Calculated properties

| compound | theory | remark | Φ$_{Bn}$ [eV] | Φ$_{Bp}$ [eV] |
|---|---|---|---|---|
| cubic ScAl$_3$(110) contact to hexagonal LiO(10-10) | r2SCAN+rVV10 with HSE06 band edges | this method failed a lab check: a barrier's change between two metals on one substrate | 0.788 | 3.57 |
| cubic Ir(100) contact to rock-salt MgO(100) | r2SCAN+rVV10 with HSE06 band edges | this method failed a lab check: a barrier's change between two metals on one substrate | 3.97 | 2.72 |
| fcc Pb(100) contact to cubic ZnS(110), lattice match 2 | r2SCAN+rVV10 with HSE06 band edges | this method failed a lab check: a barrier's change between two metals on one substrate | 1.33 | 2.08 |
| hexagonal ZrNi$_3$(10-10) contact to monoclinic MgGeO$_3$(110) | r2SCAN+rVV10 with HSE06 band edges | this method failed a lab check: a barrier's change between two metals on one substrate | 0.421 | 4.16 |